r²SCAN gives a Ga atom (bonded to 4 O; 3.77 Å from the defect) at an O vacancy (charge 0; the missing O was bonded to 2 In, 1 Ga and 1 Zn; nearest metals Ga at 1.6 Å, Zn at 1.7 Å, In at 2.5 Å, In at 3.2 Å and Ga at 3.8 Å) in amorphous InGaZnO4 of low density (5.24 g/cm³) (remark: such values missed their lab check; a learned potential made the glass) a ⁷¹Ga quadrupolar coupling constant C_Q of -5.5 MHz and a quadrupolar asymmetry of 0.68.